Computed values

SrCa2Te3 (P-3m1, trigonal), (11-20) slab, thickness t = 13.6 Å; HSE12s+SOC; CBM depth below vacuum: 2.48 eV